At the DFT-HSE06 level, the complex formed by substitutional arsenic and an interstitial fluorine atom (As_Si–F_i) in diamond cubic Si in Fd-3m, #227 (charge +1, spin 1/2, about Cs symmetry, nucleus: Si with 4 Si at 2.32 to 2.35 Å, 2.32 Å from the atom with the most spin, mean of 2 alike) (remark: this charge is never the stable one; probably depends on the cell's size; the isotropic part lacks core polarization) shows a principal ²⁹Si hyperfine value (smallest in size) of -33.4 MHz, a principal ²⁹Si hyperfine value (middle in size) of -34.4 MHz and a principal ²⁹Si hyperfine value (largest in size) of -41.3 MHz.